Computed values

| Crystal | Space group | System | Functional | Remark | Result |
|---|---|---|---|---|---|
| SnCu<sub>2</sub>Te<sub>3</sub> | #44 | (010) face, t<sub>film</sub> = 19.3 Å | LDA | - | density of states within about 0.2 eV of the Fermi level 0.120 states/eV per atom |
| 1T'-WTe<sub>2</sub> | #11 | 2D form, 4 layers thick | HSE06+D3(BJ) | - | density of states within about 0.2 eV of the Fermi level 0.095 states/eV per atom |
| Al<sub>2</sub>Cu<sub>2</sub>Ca | #129 | - | AM05 | doubtful | density of states within about 0.2 eV of the Fermi level 0.443 states/eV per atom |
| Ir<sub>2</sub>MoTi<sub>3</sub> | #65 | (100) face, t<sub>film</sub> = 10.9 Å | r2SCAN | - | density of states within about 0.2 eV of the Fermi level 0.648 states/eV per atom |
| PdRh<sub>5</sub>Y<sub>6</sub> | #65 | (010) face, t<sub>film</sub> = 21.5 Å | PBEsol | - | density of states within about 0.2 eV of the Fermi level 0.555 states/eV per atom |
| InMg<sub>2</sub>Ba<sub>6</sub> | #69 | (001) face, t<sub>film</sub> = 9.1 Å | HSE06 | doubtful | density of states within about 0.2 eV of the Fermi level 1.028 states/eV per atom |
| Mo<sub>4</sub>W<sub>5</sub> | - | slab cut parallel to the (100) plane, roughly 9 angstroms thick | r2SCAN | - | density of states within about 0.2 eV of the Fermi level 0.999 states/eV per atom |
| Ga<sub>5</sub>Co<sub>2</sub>Sr | #71 | (100) face, t<sub>film</sub> = 5.9 Å | HSE12 | - | density of states within about 0.2 eV of the Fermi level 0.318 states/eV per atom |
| Sn<sub>3</sub>Rh<sub>2</sub>IrSc<sub>3</sub> | #189 | - | r2SCAN | - | density of states within about 0.2 eV of the Fermi level 0.617 states/eV per atom |
| NiCo<sub>3</sub>Mn<sub>4</sub> | #123 | - | r2SCAN+rVV10 | - | density of states within about 0.2 eV of the Fermi level 0.622 states/eV per atom; spin polarisation near the Fermi level 85.19 %; largest spin moment on one atom 3.466 μB |
| AlTi | #51 | (010) face, t<sub>film</sub> = 13.5 Å | PBEsol | - | density of states within about 0.2 eV of the Fermi level 1.090 states/eV per atom |
| AlRhHf | #62 | (100) face, t<sub>film</sub> = 12.6 Å | r2SCAN | - | density of states within about 0.2 eV of the Fermi level 0.473 states/eV per atom |
| LaBa<sub>2</sub>O<sub>3</sub> | #71 | - | HSE06 | - | density of states within about 0.2 eV of the Fermi level 0.232 states/eV per atom |
| AlAg<sub>6</sub> | #148 | - | HISS | - | density of states within about 0.2 eV of the Fermi level 0.249 states/eV per atom |
| Mn<sub>2</sub>BaPAs | #107 | (100) face, t<sub>film</sub> = 3.8 Å | optB88-vdW | - | density of states within about 0.2 eV of the Fermi level 0.573 states/eV per atom; spin polarisation near the Fermi level -45.18 %; largest spin moment on one atom 3.162 μB |
| Sn<sub>2</sub>PdLa | #63 | - | HSE06 | - | density of states within about 0.2 eV of the Fermi level 0.367 states/eV per atom |
| Y<sub>2</sub>Mg | #123 | (110) face, t<sub>film</sub> = 7.8 Å | r2SCAN | - | density of states within about 0.2 eV of the Fermi level 1.553 states/eV per atom |
| Sc2MnRh3 | Cmmm | (010) surface, 13.1 Å film | HSEsol | - | density of states within about 0.2 eV of the Fermi level 0.291 states/eV per atom; spin polarisation near the Fermi level 0.50 %; largest spin moment on one atom 4.195 μB |
| HfTiSi | P-62m | (10-10) surface, 18.0 Å film | PBEsol | - | density of states within about 0.2 eV of the Fermi level 0.763 states/eV per atom |
| Nb<sub>2</sub>CSSe | #156 | 2D form, 1L nanosheet | LDA | - | density of states within about 0.2 eV of the Fermi level 0.240 states/eV per atom |
| ZnIrMg | #107 | (110) face, t<sub>film</sub> = 13.3 Å | HSE06 | - | density of states within about 0.2 eV of the Fermi level 0.282 states/eV per atom |
| HgCd2 | I4/mmm | (001) surface, 4.3 Å film | r2SCAN | - | density of states within about 0.2 eV of the Fermi level 0.385 states/eV per atom |
| CoSe<sub>2</sub> | - | slab cut parallel to the (100) plane, ≈9 Å thick, Se → S substitution at the outermost Se sites | r2SCAN | - | density of states within about 0.2 eV of the Fermi level 0.705 states/eV per atom |
| Sn<sub>4</sub>Au<sub>4</sub>Cu<sub>3</sub>In | #12 | (100) face, t<sub>film</sub> = 6.6 Å | rev-vdW-DF2 | doubtful | density of states within about 0.2 eV of the Fermi level 0.354 states/eV per atom |